Formula	Case	Theory	Remark	²H quadrupole coupling constant C_Q [MHz]	ηQ
a-InGaZnO (In:Ga:Zn = 3:1:1)	H atom (of a hydroxyl; nearest O at 0.994 and 1.65 Å; its O has In at 2.18 Å (which has 6 O), In at 2.21 Å (6 O), In at 2.44 Å (6 O)) at interstitial H (charge +1; as a hydroxyl; nearest metals Zn at 2.2 Å, In at 2.4 Å, In at 2.6 Å, Ga at 2.6 Å and In at 2.9 Å)	LAK on r2SCAN geometries	such values missed their lab check, which had only other elements; a learned potential made the glass	0.197	0.13
amorphous In-Zn oxide (In:Zn = 1:1)	H atom (of a hydroxyl; nearest O at 0.985 and 1.91 Å; its O has In at 2.17 Å (which has 5 O), Zn at 2.18 Å (5 O), In at 2.36 Å (5 O)) at interstitial H (charge -1; as a hydroxyl; nearest metals Zn at 2.5 Å, Zn at 2.5 Å, In at 2.6 Å, In at 2.9 Å and In at 3.1 Å)	HSE06 on r2SCAN geometries	such values missed their lab check, which had only other elements; a learned potential made the glass; it may ionize in a larger cell; metals trap two of the electrons, and in HSE06 such forms are almost never as stable as charge +1; includes a lasting rearrangement of the glass	0.239	0.03
amorphous Ga-Zn mixed oxide with a molar Ga-to-Zn ratio of 5:1	H atom (neighbours Ga at 1.53 Å (which has 4 O); nearest O at 2.48 and 2.79 Å) at an O vacancy holding two H (charge 0; as two H on metals; the missing O was bonded to 3 Ga; nearest metals Ga at 1.9 Å, Ga at 2.1 Å, Ga at 2.6 Å, Ga at 3.0 Å and Ga at 3.4 Å)	r2SCAN	such values missed their lab check, which had only other elements; a learned potential made the glass	0.081	0.02
Ga2O3 in the amorphous state	H atom (of a hydroxyl; nearest O at 0.979 and 1.91 Å; its O has Ga at 2.05 Å (which has 6 O), Ga at 2.12 Å (5 O), Ga at 2.19 Å (5 O)) at interstitial H (charge +1; as a hydroxyl; nearest metals Ga at 2.5 Å, Ga at 2.5 Å, Ga at 2.6 Å, Ga at 2.8 Å and Ga at 2.8 Å)	LAK on r2SCAN geometries	such values missed their lab check, which had only other elements; a learned potential made the glass	0.252	0.03